Computed values

* non-crystalline SiO2 carrying 4.1 OH per nm² of surface, surface O atom (bonded to Si, and to Al of the adsorbate; 2.2 Å below the adsorbate-free surface's top heavy atom) beside reacted AlMe3 (split into C2H6Al (on O) and CH3 (on Si)), adsorbed at an areal density of 0.69/nm²: r²SCAN+rVV10 (remark: one small patch, and a learned potential made the glass; the surface is metastable, as it has a lower form; other products may be lower) bond length O-Si 1.58 Å, bond length O-Al (to the adsorbate) 1.75 Å